tetragonal Hf₂Nb₂CrN₅ in I4/mmm (+2.4% biaxial strain parallel to (001)) was studied in DFT (PBE), where its density of states within about 0.2 eV of the Fermi level equals 0.423 states/eV per atom, its spin polarisation near the Fermi level equals 1.01 % and its largest spin moment on one atom equals 2.244 μB.
Within MS2, a sheet of WReS3Se is found to have a density of states within about 0.2 eV of the Fermi level of 0.507 states/eV per atom.
PbSiGe2 in R3m (-3% biaxial strain in the (11-20) plane, other dimensions held) was studied in DFT (PBE) (remark: doubtful: the k-mesh, or the interpolation on it, may be too coarse), where its density of states within about 0.2 eV of the Fermi level equals 0.134 states/eV per atom.
Within r2SCAN meta-GGA, orthorhombic AuTe₂I in Pmma (-1.2% biaxial strain parallel to (001)) (remark: doubtful) is found to have a density of states within about 0.2 eV of the Fermi level of 0.087 states/eV per atom.
trigonal PdNi₃Si₂ in P3̄m1 was studied in DFT (PBE), where its density of states within about 0.2 eV of the Fermi level equals 0.555 states/eV per atom.
cubic Fe₃PdN in Pm3̄m was studied in DFT (PBEsol), where its density of states within about 0.2 eV of the Fermi level equals 0.820 states/eV per atom, its spin polarisation near the Fermi level equals -62.58 % and its largest spin moment on one atom equals 2.343 μB.
Within optB86b-vdW, hexagonal WTaSe₂Te₂ in P6̄m2 (uniaxial strain ∥ [11̄00]: +1.6%) is found to have a density of states within about 0.2 eV of the Fermi level of 0.555 states/eV per atom, an energy relative to the unstrained cell of 2.567 meV/atom and a uniaxial stress, positive in tension of 2.107 GPa.
trigonal B₃SbN₂As₂ in P3m1 was studied in r2SCAN meta-GGA, where its density of states within about 0.2 eV of the Fermi level equals 0.145 states/eV per atom.
Within WC, orthorhombic PdAuSn₈ in C222 ((001) plane strained biaxially by +1.5%, remaining dimensions unchanged) (remark: doubtful) is found to have a density of states within about 0.2 eV of the Fermi level of 0.436 states/eV per atom.
orthorhombic InSn₅ in F222 (+1% biaxial strain parallel to (001)) was studied in DFT (PBE), where its density of states within about 0.2 eV of the Fermi level equals 0.515 states/eV per atom, its energy relative to the unstrained cell equals 1.320 meV/atom and its mean in-plane stress, positive in tension equals 0.718 GPa.
hexagonal Ni₂Ge in P6₃/mmc (uniaxial strain ∥ [0001]: +1%) was studied in DFT (PBEsol), where its density of states within about 0.2 eV of the Fermi level equals 0.607 states/eV per atom, its energy relative to the unstrained cell equals 0.876 meV/atom and its uniaxial stress, positive in tension equals 2.584 GPa.
Within PBE+D3(BJ), trigonal PbGe₃ in P3m1 (at the lattice parameters of SnGe₃) is found to have a density of states within about 0.2 eV of the Fermi level of 0.156 states/eV per atom and a mean Fermi velocity of 4.429 10⁵ m/s.
Within DFT-LDA, Li2PtPdZn4 in R-3m is found to have a density of states within about 0.2 eV of the Fermi level of 0.295 states/eV per atom.
Within r2SCAN meta-GGA, an atomically thin sheet of GeSc₂Se₂Te₂ (-0.5% in-plane biaxial strain) is found to have a density of states within about 0.2 eV of the Fermi level of 0.232 states/eV per atom.
In3AsSb2 in P3m1 was studied in DFT (PBE) (remark: doubtful), where its density of states within about 0.2 eV of the Fermi level equals 0.035 states/eV per atom.
Within DFT (PBEsol), hexagonal HfB₂ is found to have a density of states within about 0.2 eV of the Fermi level of 0.100 states/eV per atom.
Zn2Al3 in C2/m (+2% biaxial strain in the (100) plane, other dimensions held) was studied in DFT (PBE), where its density of states within about 0.2 eV of the Fermi level equals 0.358 states/eV per atom.
Within DFT (PBEsol), CuAuO2 in R-3m (at 6 GPa) is found to have a density of states within about 0.2 eV of the Fermi level of 0.891 states/eV per atom and a mean Fermi velocity of 2.761 10⁵ m/s.
orthorhombic Ca₂CdGe in Fmmm (uniaxial strain ∥ [001]: -1%) was studied in revPBE, where its density of states within about 0.2 eV of the Fermi level equals 0.335 states/eV per atom, its energy relative to the unstrained cell equals 0.509 meV/atom and its uniaxial stress, positive in tension equals -0.545 GPa.
Within DFT (PBEsol), tetragonal VNbCN in P4/mmm (+2.4% biaxial strain parallel to (001)) is found to have a density of states within about 0.2 eV of the Fermi level of 0.618 states/eV per atom, a mean Fermi velocity of 5.027 10⁵ m/s, an energy relative to the unstrained cell of 25.58 meV/atom and a mean in-plane stress, positive in tension of 16.69 GPa.
Within rev-vdW-DF2, orthorhombic BaZrTe₆ in Amm2 (+1.5% biaxial strain parallel to (001)) (remark: doubtful) is found to have a density of states within about 0.2 eV of the Fermi level of 0.391 states/eV per atom.
Within WC+SOC, tetragonal YMoSi in P4/nmm (at the lattice parameters of YMnSi) is found to have a density of states within about 0.2 eV of the Fermi level of 0.891 states/eV per atom.
tetragonal SnCd₂Se₃ in I4/mmm (+1.2% biaxial strain parallel to (100)) was studied in PW91, where its density of states within about 0.2 eV of the Fermi level equals 0.171 states/eV per atom.
Within DFT (PBE), YTi3N4 in Pm-3m is found to have a density of states within about 0.2 eV of the Fermi level of 0.435 states/eV per atom, a shear modulus (Hill average) of 158.5 GPa, a Young's modulus (Hill average) of 386.7 GPa, an elastic constant C11 of 482.2 GPa, an elastic constant C12 of 103.7 GPa and an elastic constant C44 of 140.8 GPa.